{"compound": "Lu₂ScAlO₆", "space_group": "C2/m, no. 12", "system": "yttrium substituting for scandium (YSc), site fraction 1/4", "method": "r2SCAN+D3(BJ)-ATM", "ΔE_sub [eV]": 1.1}
{"compound": "As₂Te₃", "space_group": "P1̄, no. 2", "system": "silicon substituting for arsenic (SiAs), site fraction 1/14", "method": "LDA", "remark": "doubtful: it includes the strain energy of another functional's geometry", "ΔE_sub [eV]": 0.4}
{"compound": "ZnSiO3", "space_group": "Ibam", "system": "Sb substituting for Si, 1 in 8", "method": "GGA-PBEsol", "ΔE_sub [eV]": 6.0}
{"compound": "calcium titanate-type MgAl₂O₄", "system": "niobium substituting for magnesium (NbMg), site fraction 1/10", "method": "SCAN+rVV10", "remark": "doubtful: it includes the strain energy of another functional's geometry", "ΔE_sub [eV]": 6.2}
{"compound": "Cd₄Hg₂S₃Se₃", "space_group": "Pmm2, no. 25", "system": "arsenic substituting for selenium (AsSe) (site 1 of 3), site fraction 1/6", "method": "LDA", "ΔE_sub [eV]": 1.8}
{"compound": "Ir₃Zn", "space_group": "I4/mmm, no. 139", "system": "silver substituting for zinc (AgZn), site fraction 1/8", "method": "SOGGA", "remark": "doubtful: it includes the strain energy of another functional's geometry", "ΔE_sub [eV]": 1.6}
{"compound": "Ti₆Rh₇Al₁₆", "space_group": "Fm3̄m, no. 225", "system": "platinum substituting for rhodium (PtRh) (site 1 of 2), site fraction 1/7", "method": "MACE-MPA-0 (machine-learned potential)", "ΔE_sub [eV]": -0.5}
{"compound": "pinchite (Hg₅O₄Cl₂)", "system": "sulfur substituting for oxygen (SO), site fraction 1/16", "method": "r²SCAN", "ΔE_sub [eV]": 0.4}
{"compound": "CaZrMn₄Si₄", "space_group": "P4/mmm, no. 123", "system": "hafnium substituting for zirconium (HfZr), site fraction 1/4", "method": "r²SCAN", "ΔE_sub [eV]": 0.4}
{"compound": "Zr₃SSe₄Te", "space_group": "P3m1, no. 156", "system": "arsenic substituting for sulfur (AsS), site fraction 1/4", "method": "LDA", "remark": "doubtful: it includes the strain energy of another functional's geometry", "ΔE_sub [eV]": 2.2}
{"compound": "Cs₂PbCrCl₆", "space_group": "I4/m, no. 87", "system": "gold substituting for lead (AuPb), site fraction 1/4", "method": "r²SCAN", "remark": "doubtful: it includes the strain energy of another functional's geometry", "ΔE_sub [eV]": 1.8}
{"compound": "chalcopyrite CuInS2", "space_group": "I-42d", "system": "Bi substituting for S, 1 in 16", "method": "PET-OMat-S (machine-learned potential)", "ΔE_sub [eV]": 2.1}